Calculated properties

HSE06 ΔSCF on r2SCAN+rVV10 geometries gives a Nb atom (bonded to 5 Cl, and to 3 O of the surface) of intact adsorbed NbCl5 on bare α-Al2O3(0001) (coverage 0.73 per nm²) (remark: not checked against measurements; at best metastable, as a reacted form is lower; less sure, as electrons probably drifted into a level that the hole pulls down; less sure for a transition metal in a compound) a ΔBE(Nb 3d5/2) vs. gas-phase NbCl5 (reference Nb bonded to 5 Cl) of -1.52 eV.
all-electron r2SCAN ΔSCF on r2SCAN+rVV10 geometries gives a Nb atom (bonded to 5 F) of gaseous niobium pentafluoride (NbF5) (isolated molecule) (remark: its lab check passed, but lacked some of these elements; less sure for a transition metal in a compound) a ΔBE(Nb 3d5/2) vs. gas-phase NbCl5 (reference Nb bonded to 5 Cl) of 2.28 eV.